Simulation summary

When Al(N(CH3)2)2Cl* dissociation to Al(N(CH3)2)Cl* + N(CH3)2* on the Al/Rh termination of RhAl(110) is calculated with r2SCAN+rVV10//rev-vdW-DF2 (remark: the same calculation in rev-vdW-DF2 missed its lab check), the barrier height from the adsorbed reactant to the transition state is 0.70 eV and the apparent activation barrier, referenced to the gas-phase reactant is -2.24 eV.
We ran rev-vdW-DF2 on the reaction cyclo[CH(SiH)CHCHCHCH]* → (Cp)* + SiH* on Si-terminated hexagonal MoSi2(10-11) (remark: this method missed its lab check) and found that its barrier height from the adsorbed reactant to the transition state is 0.82 eV.
When the electron-impact fragmentation of Mn(OAc)2 gas into the positive ion Mn(OAc)⁺ and the negative ion OAc⁻ is calculated with B2GP-PLYP-D3(BJ)//ωB97X-D3(BJ) (remark: not checked against measurements), the thermochemical threshold at 0 K is 8.70 eV.
When defect complex of an oxygen vacancy and an added hydrogen atom near the a-Al2O3/a-InGaZnO4 heterointerface (z = 1.5 Å into amorphous InGaZnO4, with z = 0 at interface 1) is calculated with HSE06 (remark: one site in one model; a nearby site is lower; a lower state of another sort isn't counted; a lower structure may be missing; the passivant doesn't stay bonded at the defect; not checked against measurements), the binding energy of H relative to a free H atom (positive if bound), Fermi level at the VBM of amorphous InGaZnO4 is 5.63 eV, the hydrogen binding energy (positive when bound, relative to the free atom) for a midgap Fermi level in amorphous InGaZnO4 is 4.32 eV and the detachment energy of hydrogen as a free atom when the Fermi level lies at the conduction band edge of amorphous InGaZnO4 is 3.00 eV.
When a free pair of neutral iron and bromine atoms (lowest state identified, spin-unrestricted SCF) is calculated with scalar-relativistic r2SCAN, the number of excess majority-spin electrons at a distance of 1.2 Å is 3, the number of excess majority-spin electrons at a distance of 1.3 Å is 3, the number of excess majority-spin electrons at a distance of 1.4 Å is 3, the number of excess majority-spin electrons at a distance of 1.5 Å is 3, the number of excess majority-spin electrons at a distance of 1.6 Å is 3 and the number of excess majority-spin electrons at a distance of 1.8 Å is 3.
We ran rev-vdW-DF2 on Ni(CO)* → Ni* + CO* on the Ni/Si-terminated NiSi(111) surface (remark: this method puts whole depositions too far uphill) and found that its surface reaction energy ΔE, each adsorbate in its own cell is 0.84 eV.
When the reaction O-H* + WF6 → O-WF5* + HF (first ligand exchange) on monoclinic HfO2(-111) ALD starting surface with 2.3 terminal hydroxyls and 2.3 bridging hydroxyls (OH) per nm² (1.31 nm² slab cell) is calculated with ωB97M-V//r2SCAN+rVV10 (remark: r2SCAN+rVV10 missed its lab check on barriers; other bonds change too; the saddle covers only part of the step), the E_a from the adsorbed state is 1.15 eV, the E_TS relative to separated reactants is -1.71 eV and the reverse barrier from the adsorbed products is 0.49 eV.
When the reaction HF(g) → HF(surface, split or whole) on β-Si3N4(0001) (F: 6.0 nm⁻², NH: 6.0 nm⁻²) plus 5.3 adsorbed HF per nm² (lateral cell area of 1.50 nm²) is calculated with (RPA+rSE)@PBEsol//r2SCAN+rVV10 (remark: not checked against measurements; a rebuilt layer, which a real surface needn't reach), the integral reaction energy at this coverage, averaged from zero coverage is -0.98 eV.
We ran r2SCAN+rVV10//rev-vdW-DF2 on the surface dissociation step Ti(NH2)Br3* + * → Ti(NH2)Br2* + Br* on N/Ti-terminated TiN(100) (remark: the same calculation in rev-vdW-DF2 missed its lab check) and found that its barrier height from the adsorbed reactant to the transition state is 0.98 eV.
We ran r2SCAN with half a core hole on an O atom (neighbours Ga at 1.82 Å (which has 4 O), Ga at 1.89 Å (3 O), In at 2.06 Å (5 O); 3.01 Å from the defect) at an O vacancy (charge 0; the missing O was bonded to 2 In, 1 Ga and 1 Zn; nearest metals Ga at 1.4 Å, Zn at 1.6 Å, In at 2.5 Å, In at 2.9 Å and Ga at 3.1 Å) in amorphous InGaZnO4 of low density (5.53 g/cm³) (remark: such values missed their lab check; a learned potential made the glass) and found that its oxygen K-edge absorption threshold shift ΔE relative to the same atom in the absence of the defect is -0.75 eV and its O K-edge XAS centroid shift vs. the same atom in the defect-free structure is -0.11 eV.
We ran r2SCAN on HSE06 geometries on the Vac_Y defect in cubic Y2O3 in Ia-3 (charge +2, spin 3/2, on the Y site with 6 O at a mean 2.28 Å, about C2 symmetry, nucleus: O with 4 Y at 2.28 to 2.31 Å, 6.05 Å from the atom with the most spin, mean of 2 alike) (remark: the state is in doubt; the ground state is unsure; in a test radical the isotropic part was over 25% off the all-electron value) and found that its isotropic ¹⁷O HFCC is -1.52 MHz and its ¹⁷O axial hyperfine parameter b with A∥ = a + 2b is -1.39 MHz.
When the gas-phase dissociative electron attachment e⁻ + TiHF → TiF⁻ + H is calculated with CCSD(T)//ωB97X-D3(BJ) (remark: not checked against measurements), the thermochemical threshold at 0 K is 1.81 eV.
When gaseous Zr(NiPr2)(OMe)3 is calculated with PBE0-D3(BJ), the interatomic distance between the central zirconium atom and the nitrogen atom of the ligand is 2.038 Å, the shortest center-to-ligand Zr-O distance is 1.925 Å, the longest Zr–O distance from central atom to ligand is 1.936 Å, the IAO net atomic charge on the central zirconium atom is 1.54 e and the net atomic charge of the central zirconium atom by Bader partitioning is 2.58 e.
When CrB-type ZrSi is calculated with PBEsol (remark: not checked against measurements), the total Fermi surface area, summed over both spins is 13.5 Å⁻², the average Fermi velocity is 6.17 ×10⁵ m/s and the electronic density of states at the Fermi energy, N(E_F) is 0.250 states/(eV atom).
When the gas-phase dissociative electron attachment e⁻ + HfMe2 → HfMe + CH3⁻ is calculated with r2SCAN-D4//ωB97X-D3(BJ) (remark: not checked against measurements; the spin-orbit correction may lower a closed shell slightly too much), the thermochemical threshold at 0 K is 3.14 eV.
When the gas-phase oxygen transfer Ru(C2H5)Cp(CO) + N2O → RuO(C2H5)Cp(CO) + N2 is calculated with transition-state theory with Eckart tunneling on PBE0-D3(BJ)//ωB97X-D3(BJ) (remark: the same calculation in ωB97M-V missed its lab check on rates; needs a change of spin, so may be far slower), the log10 of the high-pressure-limit rate constant (cm³ molecule⁻¹ s⁻¹) for the singlet pathway at 100 °C is -31.5, the log10 of the high-pressure-limit rate constant (cm³ molecule⁻¹ s⁻¹) for the singlet pathway at 200 °C is -27.7, the log10 of the high-pressure-limit rate constant (cm³ molecule⁻¹ s⁻¹) for the singlet pathway at 300 °C is -25.1 and the log10 of the high-pressure-limit rate constant (cm³ molecule⁻¹ s⁻¹) for the singlet pathway at 400 °C is -23.3.